DFT results

polar orthorhombic (Pca21) HfO2 with Ti on 6.25% of the cation sites, (111) film at +2% biaxial strain, one quasi-random Hf30Ti2O64 cell, single domain, axis 1 the long one and 3 along the polarization as counted from fluorite by r2SCAN+rVV10 (remark: not checked against measurements) → e33 -1.91 C/m2, e31 -3.57 C/m2, e32 -2.19 C/m2, e15 -0.68 C/m2, e24 0.53 C/m2
short-circuited Ru(0001)/HfO2(111)/Ru(0001) capacitor with a polar Pca2_1 film, 4 cation planes thick, hcp Ru strained to fit the film, abrupt single-domain model, polarization counted from cubic fluorite by r2SCAN+rVV10 (remark: not checked against measurements) → mean out-of-plane polar shift between the cation and anion sublattices in the bulk 0.17 Å
gaseous GaFBr2, name: dibromofluorogallium by CCSD(T)//ωB97X-D3(BJ) → ionization energy without geometry relaxation 11.34 eV
amorphous oxide with a metal composition of In:Ga:Zn = 1:1:2, Ga atom (bonded to 4 O; 3.86 Å from the defect) at interstitial H (charge -1; as H on metal; nearest metals In at 1.8 Å, In at 1.9 Å, Zn at 2.2 Å, Zn at 2.9 Å and Zn at 3.2 Å) by r2SCAN (remark: not checked against measurements; a learned potential made the glass; usually not the lowest form at this charge; includes a lasting rearrangement of the glass; without the cell's charged background, about 0.2 eV higher per unit of positive charge; with the core hole its sign may differ) → initial-state gallium 1s core-electron binding energy minus its mean value in the film without defects 0.21 eV, defect-induced initial-state shift in the Ga 1s binding energy of the same atom -0.28 eV
SiMe3(NHSiMe3) adsorbed on bare Ta(110), coverage 0.81 per nm², intact by r2SCAN+rVV10 → slab deformation energy 0.52 eV, adsorbate deformation energy 0.61 eV, E_int between the deformed adsorbate and surface -2.01 eV, Ec^nl contribution to E_ads -0.77 eV
SiH3SiH/IrSi(011), Si-terminated, axes b < a < c by rev-vdW-DF2 (remark: some starts fell apart, so it may be short-lived) → d(Si_ads–Ir_surf), shortest 2.38 Å, longest Si–H bond in the adsorbed species 1.51 Å, r(Si–Si) within the adsorbate 2.35 Å
amorphous SiO2 with 4.1 OH per nm², reaction [C6H4N3]* + MoO2Cl2 → Cl* + [C6H4N3]MoO2Cl at a full inhibitor layer of benzotriazole (bound by benzotriazole + OH* → C6H4N3* + H2O; 2.1 per nm²), 1.45 nm² cell by rev-vdW-DF2//r2SCAN+rVV10 (remark: not checked against measurements; one patch of a glass that a learned potential made; the slab has a lower form) → E(adsorbed products) − E(separated reactants) -0.15 eV, E(separated products) − E(separated reactants) 0.61 eV
non-crystalline HfO2 with 6.7 surface OH groups per square nanometer, reaction O-H* + MoCl5 → O-MoCl4* + HCl at a full inhibitor layer of 3-hexyne (bound by hexyne + H* → C6H11*; 2.5 per nm²), 1.19 nm² cell by r2SCAN+rVV10 (remark: an unconfirmed saddle; one patch of a glass that a learned potential made) → H–Cl distance of the forming or breaking bond in the activated complex 1.38 Å, Mo–O distance of the forming or breaking bond in the activated complex 1.88 Å, O–H distance of the forming or breaking bond in the activated complex 1.59 Å, Mo–Cl distance of the forming or breaking bond in the activated complex 2.68 Å
Cu in place of one Rh atom 1.8 Å below the Rh(100) surface by rev-vdW-DF2 → height of the copper atom over the uppermost atoms of the pristine surface -1.89 Å, off-centre displacement of the copper atom 0.06 Å, Cu–Rh nearest-neighbour distance 2.64 Å, net Bader charge of Cu 0.25 e, Δr_max (host atoms) 0.04 Å
the gas-phase dissociative ionization e⁻ + Al(EtCp)Me2 → AlMe2⁺ + EtCp + 2 e⁻ by r2SCAN-D4//ωB97X-D3(BJ) (remark: not checked against measurements) → minimum energy thermochemically required for the reaction at 0 K 9.43 eV
Ag (metallic silver) (space group Fm-3m, #225), surface step with line direction [001] on the (110) plane, unreconstructed, one layer high, from the vicinal (650) surface with terraces 15.8 Å wide by LDA on rescaled PBEsol geometries (remark: rough, as it depends on the slab's thickness; such dipoles came out smaller than the few measured ones) → dipole moment per step-edge period μ_step (positive for a work function decrease) 0.058 D
amorphous indium-gallium oxide (1:2 In:Ga), H atom (neighbours Ga at 1.53 Å (which has 4 O), In at 2.26 Å (3 O); nearest O at 2.44 and 2.54 Å) at an O vacancy holding one H (charge -1; as H on metal; the missing O was bonded to 1 In and 3 Ga; nearest metals In at 2.0 Å, Ga at 2.1 Å, Ga at 2.2 Å, Ga at 2.4 Å and Ga at 3.2 Å) by HSE06 on r2SCAN geometries (remark: such values missed their lab check, which had only other elements; a learned potential made the glass; metals trap two of the electrons, and in HSE06 such forms are almost never as stable as charge +1) → ²H C_Q 0.085 MHz, η (EFG) 0.06
wet-etch step in which aqueous Cl⁻ breaks the Ga-N bond of the GaN cluster model Ga(OH)2(H2O)-NHGa(OH)2(H2O), 3 further explicit waters, etchant at 1 mol/L, a path on which the metal first binds the new group by PBE0-D3(BJ)/SMD//B3LYP-D4 (remark: this method missed its lab check; the change with temperature is unreliable; the metal has fewer neighbors than in many solids, so may react far more easily than its film; the metal may hold too few waters; ωB97M-V's barriers on metals are below measured ones; forms with a further bridge, which can be much lower, were left out) → decadic logarithm of the Eyring–Polanyi rate per bond in s⁻¹ at 80 °C with etchant at 1 mol dm⁻³ 4.4
Zr4Al3 (space group P6/mmm, #191), carbon displaced off-center from the zirconium lattice site, the 2e Zr site by RPBE + defect scattering theory (remark: not checked against measurements; a host atom left its site as it relaxed) → Tr(Δρ0)/(3c) (c → 0) 48.2 μΩ cm per at.%
amorphous gallium-zinc oxide (1:5 Ga:Zn), Ga atom (neighbours O at 1.82, 1.84, 1.86 and 1.88 Å; nearest metal Zn at 2.80 Å; 2.32 Å from the defect) at an O vacancy (charge +1; the missing O was bonded to 1 Ga and 3 Zn; nearest metals Zn at 1.4 Å, Zn at 2.1 Å, Zn at 2.2 Å, Ga at 2.3 Å and Zn at 3.4 Å) by HSE06 on r2SCAN geometries (remark: a learned potential made the glass; this form is never the stable one in HSE06) → integrated s spin density within the atom's PAW sphere -0.002 electrons, p-electron spin moment of the atom within its PAW sphere -0.002 electrons, atomic d spin population ρd within the PAW radius 0.001 electrons
AlN in the wurtzite structure, (0001) film at 0% biaxial strain by r2SCAN (remark: the same calculation in r2SCAN+rVV10 missed its lab check) → thickness-extensional coupling factor squared, k_t² 6.5 %